{"formula": "polar orthorhombic (Pca21) Hf0.5Zr0.5O2 with Gd on 6.25% of the cation sites and compensating vacancies on 1.56% of the O sites", "case": "(111) film, +2% epitaxial strain, one Hf15Zr15Gd2O63 SQS supercell", "xc": "r²SCAN+rVV10", "mean Born effective charge on Gd atoms [e]": 4.02, "mean Born effective charge on Hf atoms [e]": 5.22, "mean Born effective charge on Zr atoms [e]": 5.29, "mean Born effective charge on O atoms [e]": -2.63}
{"formula": "ordered Hf0.5Zr0.5O2", "sg": "No. 7", "case": "Y_Zr, polar orthorhombic phase, alternating Hf/Zr (001) layers, charge state -1", "xc": "r2SCAN", "remark": "such values missed their lab check", "initial-state chemical shift of the oxygen 1s binding energy for one atom 3.5 Å from the centre of the defect, referenced to the perfect lattice [eV]": -0.13, "initial-state chemical shift of the oxygen 1s binding energy for one atom 3.6 Å from the centre of the defect, referenced to the perfect lattice [eV]": -0.15}
{"formula": "the reaction cyclo[C(CH3)CH2CH2CH2CH2]* → cyclo[C(CH3)CH2CH2CH2CH]* + H* on Al/Sc-terminated Al3Sc(111)", "xc": "RPBE//rev-vdW-DF2", "remark": "not checked against measurements", "energy change of the surface reaction, each species adsorbed on its own [eV]": -0.36}
{"formula": "low-k organosilicate glass (SiCOH) with a 2:3 CH3:Si ratio (Si27C18O45H54 supercell)", "case": "one Ar atom", "xc": "PBE0-D3(BJ) on r²SCAN+rVV10 geometries", "remark": "not checked against measurements; the glass is a bond-switching model", "dissolution energy at the most favourable site (referenced to the free gas, negative for binding, 5-cell median) [eV]": -0.18}
{"formula": "hydroxylated m-HfO2(001) (7.6 bridging OH nm⁻²)", "case": "reaction O-H* + Si2Cl6 → O-Si(SiCl3)Cl2* + HCl (first ligand exchange; SiCl3 = trichlorosilyl), surface cell area 1.06 nm²", "xc": "rev-vdW-DF2//r²SCAN+rVV10", "remark": "r2SCAN+rVV10 missed its lab check on barriers; a higher saddle may lie on the way; a lower path may exist", "activation energy from the adsorbed state [eV]": 1.66, "transition state energy with respect to the isolated reactants [eV]": -0.13, "reverse barrier height with respect to an intermediate [eV]": 1.55, "overall barrier height, largest energy difference between any state and a later, higher one, counting desorption [eV]": 1.66}
{"formula": "the gas-phase dissociative electron attachment e⁻ + PPhCl2 → PCl2⁻ + Ph", "xc": "PBE0-D3(BJ)//ωB97X-D3(BJ)", "remark": "not checked against measurements", "0 K thermochemical threshold energy [eV]": 1.82}
{"formula": "reaction Rh(acac)(CO)2* → Rh(acac)(CO)* + CO* on Rh(111) precovered with 5.1 O per nm²", "case": "1.57 nm² cell, acac: acetylacetonate", "xc": "harmonic transition-state theory on optB88-vdW//rev-vdW-DF2", "remark": "the same calculation in rev-vdW-DF2 missed its lab check on clean surfaces' barriers; may be too fast, as any rise to the separated fragments isn't counted", "log10 of the forward rate coefficient in s⁻¹ at 200 °C": 8.0, "log10 of the forward rate coefficient in s⁻¹ at 300 °C": 8.9, "log10 of the forward rate coefficient in s⁻¹ at 400 °C": 9.6, "log10 of the reactive sticking coefficient at 300 °C, neglecting site blocking by the layer": 0.0}
{"formula": "wurtzite beryllium oxide", "sg": "No. 186", "case": "Ni_i", "xc": "HSE06", "remark": "a lower state may be missing; a further charge may be stable; this method missed its lab check", "q_min (lowest stable charge state) [e]": -2}
{"formula": "vdW heterojunction of 1L PtSe2 on 1L HfS2 with antiparallel AbC-BaC stacking order", "case": "sites labeled bottom to top, uppercase for anions and lowercase for cations, strained to the same lattice parameter", "xc": "rev-vdW-DF2", "remark": "not checked against measurements", "electrostatic potential of the top vacuum region relative to the bottom one [mV]": -123.5, "rigid-layer shear mode frequency [cm^-1]": 11.4, "interlayer breathing mode of rigid layers [cm^-1]": 26.1}
{"formula": "Lu4Ni13C4", "sg": "No. 65", "case": "geometry optimized at the r²SCAN level, axis convention c < a < b", "xc": "PBEsol + Boltzmann transport with a constant relaxation time", "remark": "the same calculation in r2SCAN missed its lab check on Hall coefficients for a constant mean free path; a component's sign depends on the scattering that is assumed", "ordinary RH at 295 K (H ∥ a, low-field limit, negative if electron-like) [×10⁻¹⁰ m³/C]": 2.11, "normal Hall coefficient at 295 K (low field along b, negative for n-type conduction) [×10⁻¹⁰ m³/C]": 9.43, "ordinary part of the weak-field Hall coefficient at 295 K for H//c (RH < 0 if electron-like) [×10⁻¹⁰ m³/C]": 2.18, "orientationally averaged weak-field ordinary Hall coefficient at 295 K [×10⁻¹⁰ m³/C]": 4.57}
{"formula": "gaseous AsHI", "case": "name: hydridoiodoarsenic", "xc": "B2GP-PLYP-D3(BJ)//ωB97X-D3(BJ)", "remark": "not checked against measurements", "vertical ionisation energy (VIE) [eV]": 8.43, "IE_ad [eV]": 8.42, "adiabatic electron affinity (AEA) [eV]": 1.65}
{"formula": "missing oxygen atom in amorphous In-Zn oxide with an In-to-Zn atomic ratio of 1:3", "xc": "HSE06 (relaxed in HSE06)", "remark": "a learned potential made the glass; not checked against measurements; the RPA puts such levels lower in energy; leaves out sites that trap nothing; some of its traps are shallow in r2SCAN, and may ionise in a larger cell", "transition energy E(+2/0), standard deviation over sites [eV]": 0.30, "standard deviation among sites of the charge-state transition level (+2/0), after any energetically downhill hop in either charge state [eV]": 0.28, "standard deviation over sites of the +2/0 transition level, both charges at one site [eV]": 0.22}
{"formula": "elementary step SiCl2N(CH3)2* → SiClN(CH3)2* + Cl* on Si-terminated MoSi2(10-11) (hexagonal phase)", "xc": "RPBE//rev-vdW-DF2", "forward activation barrier from the adsorbed reactant [eV]": 0.38}
{"formula": "tantalum nitride (TaN)", "sg": "No. 189", "case": "F at a vacancy trap on the N sublattice, vacancy creation plus F insertion beside 5 Ta, HF dissociating to supply F and give off H2, removed N at the pure element's chemical potential", "xc": "r2SCAN", "remark": "not checked against measurements", "dissolution energy neglecting zero-point vibrations [eV]": 5.22, "ZPE-corrected solution energy [eV]": 5.15}
{"formula": "gas-phase reaction AlH(CH3)F → Al(CH3) + HF", "xc": "ωB97M(2)//PBE0-D3(BJ)", "remark": "not checked against measurements", "enthalpy change for the reaction at 298 K [kJ mol⁻¹]": 292.8}
{"formula": "[Al(C4H2O4)(H2O)4]+ in water", "case": "octahedral, singlet, ligand bound by 2 carboxyl O; ligand, in any protonation state: maleate", "xc": "ωB97M-V/SMD//B3LYP-D4 with no outer waters", "Al partial atomic charge (IAO) [e]": 1.50, "intrinsic atomic orbital charge on the maleate ligand [e]": -1.36, "mean net charge per inner-sphere water molecule in the intrinsic atomic orbital basis [e]": 0.22, "IAO charge on the most positive H [e]": 0.454}
{"formula": "bare tungsten(110)", "case": "reaction Hf(MeCp)2Me(OMe) → C14H19HfO* + H* (by C-H scission; Hf(MeCp)2Me(OMe) = methoxo(methyl)bis(methylcyclopentadienyl)hafnium) at a full inhibitor layer of acetic acid (bound by AcOH → C2H3O2* + ½ H2; 7.4 per nm²), 1.48 nm² surface unit cell", "xc": "optB88-vdW//r²SCAN+rVV10", "remark": "not checked against measurements; from a constrained structure, not a true saddle; the inhibitors move aside, over an unknown barrier", "TS energy relative to separated reactants [eV]": 4.24, "shift of the transition-state energy by the inhibitor, inhibited less uninhibited surface, each at its best site [eV]": 6.48}
{"formula": "interstitial oxygen in amorphous InGaZnO4 quenched at 3 K/ps", "case": "peroxo site, q = 0 geometry: d(O–Zn) = 2.05 Å, d(O–In) = 2.24 and 2.26 Å, d(O′–In) = 2.13 and 2.17 Å", "xc": "DD-PBE0", "remark": "a learned potential made the glass; not checked against measurements, and a related check on crystals missed; one site in one model; includes a lasting rearrangement of the glass", "(0/2-) charge transition level below the CBM [eV]": 1.34, "(0/2-) charge transition level above the VBM [eV]": 2.25}
{"formula": "single gas-phase pair of neutral Ca and Cs atoms", "case": "lowest-energy state found, with respect to the isolated atoms", "xc": "scalar-relativistic ωB97M-V", "remark": "not checked against measurements", "potential energy of interaction with the atoms 3.25 Å apart [eV]": 0.793, "potential energy of interaction with the atoms 3.5 Å apart [eV]": 0.398, "potential energy of interaction with the atoms 3.75 Å apart [eV]": 0.146, "potential energy of interaction with the atoms 4 Å apart [eV]": 0.000}
{"formula": "perovskite SrTiO3 with 1 In for Ti and 1 interstitial H in 4 formula units", "case": "lowest arrangement found, stress-free, space group P1", "xc": "r²SCAN+rVV10", "remark": "not checked against measurements", "calculated energy gap [eV]": 2.4}
{"formula": "β-Si3N4(0001) bearing 6.0 NH2 and 6.0 NH per nm², following the adsorption of 4.0 HF per nm²", "case": "removal of one surface atom as NH3(g), surface unit cell of 1.50 nm²", "xc": "RPBE//r²SCAN+rVV10", "remark": "not checked against measurements; an upper bound", "removal energy at the easiest site found, with any ligands taken from the surface [eV]": 0.16}
{"formula": "amorphous ternary oxide containing gallium and zinc in a mole ratio of 1 to 2", "case": "Zn atom (bonded to 4 O; 2.86 Å from the defect) at interstitial H (charge +1; as a hydroxyl; nearest metals Zn at 2.5 Å, Zn at 2.5 Å, Zn at 2.5 Å, Zn at 2.9 Å and Ga at 2.9 Å)", "xc": "HSE06 on r²SCAN geometries", "remark": "such values missed their lab check; a learned potential made the glass", "C_Q (e²qQ/h) of ⁶⁷Zn [MHz]": 12.6}
{"formula": "zirconium-doped R3m InGaZnO4 with a dopant concentration of 1.4×10²¹ cm⁻³ (11.1% of the indium sites)", "case": "host crystal with unmixed Ga and Zn layers at its undoped r2SCAN lattice constants, regularly spaced neutral dopants, without spin-orbit effects", "xc": "LAK on r²SCAN geometries", "remark": "not checked against measurements", "Fermi energy above the conduction band edge for jellium doping of the pure host to the same electron density [eV]": 1.312}
{"formula": "gas-phase dissociative electron attachment e⁻ + GeMe2F → GeMeF + CH3⁻", "xc": "PBE0-D3(BJ)//ωB97X-D3(BJ)", "remark": "not checked against measurements", "0 K thermochemical threshold energy [eV]": 1.78}
{"formula": "methylated amorphous SiO2 as a model for SiOCH, with 2.8 Si–CH3 nm⁻² and 1.4 OH nm⁻²", "case": "reaction O-H* + Ru(EtCp)2 → O-Ru(EtCp)* + EtCpH (Ru(EtCp)2 = bis(ethylcyclopentadienyl)ruthenium) at a full inhibitor layer of benzoic acid (bound by PhCOOH + OH* → C7H5O2* + H2O; 0.7 per nm²), 1.45 nm² surface unit cell", "xc": "ωB97M-V//r²SCAN+rVV10", "remark": "not checked against measurements; one patch of a glass that a learned potential made; the separated products may be too high; the slab may have a lower form", "net reaction energy with reactants and products at infinite separation [eV]": 2.41}
{"formula": "OsAl", "sg": "No. 221", "case": "C at a vacancy trap on the Al sublattice", "xc": "r2SCAN", "remark": "not checked against measurements; the lone vacancy reconstructs, with one Os atom moved from its own site to a site of Al", "base-10 logarithm of the number of vacancies per host atom needed to bind half of the carbon atoms at 100 °C": -9.7, "base-10 logarithm of the number of vacancies per host atom needed to bind half of the carbon atoms at 400 °C": -5.3, "base-10 logarithm of the number of vacancies per host atom needed to bind half of the carbon atoms at 800 °C": -3.3}
{"formula": "amorphous oxide with a metal composition of In:Ga:Zn = 3:1:1", "case": "O atom (bonded to 3 In and 1 Zn; 3.58 Å from the defect) at interstitial H (charge -1; as a hydroxyl; nearest metals Zn at 2.5 Å, Ga at 2.5 Å, Zn at 2.5 Å, In at 2.6 Å and In at 2.8 Å)", "xc": "r2SCAN", "remark": "not checked against measurements; a learned potential made the glass; it may ionize in a larger cell; metals trap two of the electrons, and in HSE06 such forms are almost never as stable as charge +1; includes a lasting rearrangement of the glass; without the cell's charged background, about 0.2 eV higher per unit of positive charge; with the core hole its sign may differ", "O 1s XPS binding energy shift (initial-state approximation) referenced to the mean of all O sites in the defect-free film [eV]": 0.03, "O 1s BE shift (initial state only, same atom, defective minus pristine) [eV]": -0.21}
{"formula": "single sulfur atom on a perfect, unsupported monolayer of hexagonal BN", "xc": "transition-state theory on rev-vdW-DF2 on r²SCAN+rVV10 geometries", "remark": "not checked against measurements; bonds of the sheet break open; the atom probably desorbs more easily than it passes; rough, by a factor of ten or more; no tunnelling", "log₁₀(k/s⁻¹) for through-sheet barrier crossing from the landing site at 25 °C": -94.0, "log₁₀(k/s⁻¹) for through-sheet barrier crossing from the landing site at 400 °C": -35.0}
{"formula": "hydroxylated monoclinic ZrO2 (-111) surface with a bridging OH density of 4.5 nm⁻²", "case": "reaction O-[C3H9Si]* + MoCl5 → O-MoCl4* + [C3H9Si]Cl at a full inhibitor layer of (dimethylamino)trimethylsilane (bound by SiMe3(NMe2) + H* → SiC3H9* + C2H7N; 3.0 per nm²), less one molecule per cell,, 1.33 nm² surface unit cell, gas-phase pressure of 10 Pa", "xc": "transition-state theory on r²SCAN+rVV10", "remark": "not checked against measurements; an unconfirmed saddle; other bonds change too; with estimated vibrations", "log10(A / s⁻¹) for the reaction from the adsorbed state at 400 °C": 13.2, "log k (base 10, k in s⁻¹) for the surface reaction from the adsorbed state at 400 °C": 3.9}
{"formula": "[Si(C6H5O2)(OH)3](aq)", "case": "tetrahedral, singlet, ligand bound by 1 phenolic O, protonated at phenolic O; ligand, in any protonation state: catecholate", "xc": "ωB97M-V/SMD//B3LYP-D4 with no outer waters", "Wiberg bond order from Si to the ligand's phenolic O": 0.68, "lowest Si–OH Wiberg bond index": 0.75, "max Wiberg BO for Si–hydroxo bonds": 0.76}
{"formula": "gas-phase SH elimination from Sn(SH)2⁻ yielding Sn(SH)⁻", "xc": "ωB97M-V//ωB97X-D3(BJ)", "remark": "not checked against measurements", "dissociation energy at 0 K [eV]": 3.13}
{"formula": "NO2⁻ binding to [Ga(H2O)6]³⁺ in water (giving [Ga(NO2)(H2O)5]²⁺ + H2O)", "case": "ligand, in any protonation state: nitrite", "xc": "LC-ωPBE-D3(BJ)/SMD//B3LYP-D4 with no outer waters", "remark": "the same calculation in ωB97M-V/SMD missed its lab check; the method's mean absolute error on like measurements is 8.8 log units", "binding constant expressed as log10 K at 25 °C": 6.8}